intermetallic Ag2Cu2Al [P3m1] / r2SCAN+D3(BJ) / density of electronic states g(E) within roughly 0.4 eV on either side of the Fermi level 0.278 states/eV per atom
Ti2WMoSe8 (titanium tungsten molybdenum selenide) [Imm2], selenium-site chlorine (site 3 of 4), 1 in 16 / PET-OMat-S (machine-learned potential) (remark: doubtful: it includes the strain energy of another functional's geometry) / substitution energy E_sub -1.23 eV
Mg3Cd3STe5 [P3m1], neutral native cadmium interstitial, 48-atom cell, from the pure elements / r²SCAN / defect formation enthalpy ΔHf 1.62 eV
K2HOBr [P21/m] / PBEsol / atomic volume 22.4 Å³/atom
BaCrS2 (barium chromium sulfide) [P4/nmm], chromium-site copper, 1 in 8 / r2SCAN+rVV10 / substitution energy E_sub 0.78 eV
YNbSi (yttrium niobium silicide) [P4/nmm] / PET-OMat-S (machine-learned potential) / enthalpy of formation -0.65 eV atom⁻¹
Ti5Ge (titanium germanide) [Cmmm] / LDA+SOC / atomic volume 15.4 Å³/atom
Fe7Ir [I4/mmm] / PBEsol+SOC / density of electronic states g(E) within roughly 0.2 eV on either side of the Fermi level 0.834 states/eV per atom / maximum atom-resolved spin moment 2.524 μB / magnitude of the largest atomic orbital magnetic moment 0.103 μB